DFT results

With harmonic transition-state theory on r2SCAN+rVV10//rev-vdW-DF2, we obtain for BH_ads → B_ads + H_ads on the (100) surface of rhodium (remark: the same calculation in rev-vdW-DF2 missed its lab check on barriers; the saddle is mainly another motion than the bond's breaking) a log10(k1/s⁻¹), forward step, T = 200 °C of 12.8, a log10(k1/s⁻¹), forward step, T = 300 °C of 12.8, a log10(k1/s⁻¹), forward step, T = 400 °C of 12.8 and a lg(k_rev/s⁻¹) at 300 °C, site-normalised, unit coverages of 9.3.
Calculations on the reaction MoHCp2* → MoH(Cp)* + (Cp)* on Mo/Si-terminated tetragonal MoSi2(110) with harmonic transition-state theory on rev-vdW-DF2 (remark: this method missed its lab check on barriers) yield a log10(k1/s⁻¹), forward step, T = 200 °C of 7.9, a log10(k1/s⁻¹), forward step, T = 300 °C of 8.8, a log10(k1/s⁻¹), forward step, T = 400 °C of 9.5 and a lg(k_rev/s⁻¹) at 300 °C, site-normalised, unit coverages of 3.6.
With harmonic transition-state theory on optB88-vdW//rev-vdW-DF2, we obtain for the reaction Mo((CH3)3CN)2(N(CH3)2)2* → Mo((CH3)3CN)2(CH3NCH2)(N(CH3)2)* + H* on Mo(110) precovered with 14.3 Al per nm² (1.75 nm² cell) (remark: the same calculation in rev-vdW-DF2 missed its lab check on clean surfaces' barriers; may be too fast, as any rise to the separated fragments isn't counted) a log10(k1/s⁻¹), forward step, T = 200 °C of 2.1, a log10(k1/s⁻¹), forward step, T = 300 °C of 4.1, a log10(k1/s⁻¹), forward step, T = 400 °C of 5.5 and a log₁₀ of the surface reaction probability per collision from the gas phase at 300 °C of -1.1.
Calculations on the decomposition of surface-bound CH3C(CH2)OH to surface-bound CH3C(CH)OH and hydrogen adatom on Pt(111) with harmonic transition-state theory on rev-vdW-DF2 (remark: this method missed its lab check on barriers) yield a log10(k1/s⁻¹), forward step, T = 200 °C of 7.0, a log10(k1/s⁻¹), forward step, T = 300 °C of 8.0, a log10(k1/s⁻¹), forward step, T = 400 °C of 8.7, a lg(k_rev/s⁻¹) at 300 °C, site-normalised, unit coverages of 6.4 and a log₁₀ of the surface reaction probability per collision from the gas phase at 300 °C of 0.0.
Calculations on CNH(a) → NH(a) + C(a), Ni2Al3(10-11), Al termination with harmonic transition-state theory on RPBE//rev-vdW-DF2 yield a log10(k1/s⁻¹), forward step, T = 200 °C of 2.6, a log10(k1/s⁻¹), forward step, T = 300 °C of 4.5, a log10(k1/s⁻¹), forward step, T = 400 °C of 5.8 and a lg(k_rev/s⁻¹) at 300 °C, site-normalised, unit coverages of -9.2.
Calculations on CH3CH2I* → CH2CH2I* + H* on Ru(0001) already carrying 9.8 × 10¹⁴ CO/cm² (periodic surface cell of 1.02 square nanometres) with harmonic transition-state theory on r2SCAN+rVV10//rev-vdW-DF2 (remark: the same calculation in rev-vdW-DF2 missed its lab check on clean surfaces' barriers; only an estimate, as no saddle converged; further bonds break past the saddle) yield a log10(k1/s⁻¹), forward step, T = 200 °C of 1.2, a log10(k1/s⁻¹), forward step, T = 300 °C of 3.1 and a log10(k1/s⁻¹), forward step, T = 400 °C of 4.4.
Calculations on the reaction TiCpCl3* + H* → TiCl3* + CpH* on Al-terminated Al3Ti(110) precovered with 17.1 H per nm² (periodic surface cell of 1.4 square nanometres) with harmonic transition-state theory on rev-vdW-DF2 (remark: this method missed its lab check on clean surfaces' barriers; the layer rearranges into a higher form than its reference, and a lower one may exist; the barrier may be too high, as the path starts above the reactants' lowest state; the search may have missed a lower arrangement of the layer; a lower path, on which other bonds change too, may exist; the path may rise further; only an estimate, as no saddle converged; may be too fast, as any rise to the separated fragments isn't counted) yield a log10 of the forward rate constant in s⁻¹ at 200 °C, per site at unit coverages of -22.3, a log10 of the forward rate constant in s⁻¹ at 300 °C, per site at unit coverages of -16.0 and a log10 of the forward rate constant in s⁻¹ at 400 °C, per site at unit coverages of -11.5.
With harmonic transition-state theory on r2SCAN+rVV10//rev-vdW-DF2, we obtain for the reaction SiH2I2* → SiHI2* + H* on Si-terminated MnP-type RhSi(011) (axes b < a < c) precovered with 4.4 CH2CHCH2 per nm² (periodic surface cell of 1.58 square nanometres) (remark: the same calculation in rev-vdW-DF2 missed its lab check on clean surfaces' barriers; the barrier may be too low, as DFT didn't follow the whole path) a log10(k1/s⁻¹), forward step, T = 200 °C of 1.0, a log10(k1/s⁻¹), forward step, T = 300 °C of 3.1, a log10(k1/s⁻¹), forward step, T = 400 °C of 4.5 and a log10 of the probability of reaction per impinging gas molecule at 300 °C, provided the layer does not block it of -9.7.
Calculations on dissociation of adsorbed SiCl4 into SiCl3* and Cl* on Si-terminated CoSi2(111) bearing 6.3 CH2CHCH2 per nm² (periodic surface cell of 1.12 square nanometres) with harmonic transition-state theory on optB88-vdW//rev-vdW-DF2 (remark: the same calculation in rev-vdW-DF2 missed its lab check on clean surfaces' barriers; the surface itself rearranges; the barrier may be too high, as the path starts above the reactants' lowest state; the layer rearranges into a higher form than its reference, and a lower one may exist; the search may have missed a lower arrangement of the layer; the barrier may be too low, as DFT didn't follow the whole path; may be too fast, as any rise to the separated fragments isn't counted) yield a log10(k1/s⁻¹), forward step, T = 200 °C of -11.6, a log10(k1/s⁻¹), forward step, T = 300 °C of -7.3 and a log10(k1/s⁻¹), forward step, T = 400 °C of -4.3.
Calculations on the reaction NiCp(NO)* → Ni(NO)* + (Cp)* on Ni/Si-terminated NiSi(111) precovered with 2.6 N(CH3)2 per nm² (periodic surface cell of 1.16 square nanometres) with harmonic transition-state theory on rev-vdW-DF2 (remark: this method missed its lab check on clean surfaces' barriers; the layer rearranges into a higher form than its reference, and a lower one may exist; an adsorbed state may be short-lived; the path may rise further; only an estimate, as no saddle converged; may be too fast, as any rise to the separated fragments isn't counted) yield a log10(k1/s⁻¹), forward step, T = 200 °C of -3.6, a log10(k1/s⁻¹), forward step, T = 300 °C of -0.8 and a log10(k1/s⁻¹), forward step, T = 400 °C of 1.2.
Calculations on oxygen-assisted abstraction Ir(CH2CHCH2)3* + O* → Ir(CH2CHCH2)2(CH2CHCH)* + OH* on Ir(111) precovered with 7.4 O per nm² (periodic surface cell of 1.61 square nanometres) with harmonic transition-state theory on optB88-vdW//rev-vdW-DF2 (remark: the same calculation in rev-vdW-DF2 missed its lab check on clean surfaces' barriers; the barrier may be far too high, as the path may not begin at the reactant's lowest pose; may be too fast, as any rise to the separated fragments isn't counted) yield a log10 of the forward rate constant in s⁻¹ at 200 °C, per site at unit coverages of -1.2, a log10 of the forward rate constant in s⁻¹ at 300 °C, per site at unit coverages of 1.3 and a log10 of the forward rate constant in s⁻¹ at 400 °C, per site at unit coverages of 3.0.
Calculations on HI* dissociation to H* and I* on the Si/Ti-terminated Ti5Si3(0001) surface with harmonic transition-state theory on optB88-vdW//rev-vdW-DF2 (remark: the same calculation in rev-vdW-DF2 missed its lab check on barriers; the program warned about an electronic state; the saddle is mainly another motion than the bond's breaking) yield a log10(k1/s⁻¹), forward step, T = 200 °C of 12.2, a log10(k1/s⁻¹), forward step, T = 300 °C of 12.3, a log10(k1/s⁻¹), forward step, T = 400 °C of 12.3, a lg(k_rev/s⁻¹) at 300 °C, site-normalised, unit coverages of -16.9 and a log₁₀ of the surface reaction probability per collision from the gas phase at 300 °C of 0.0.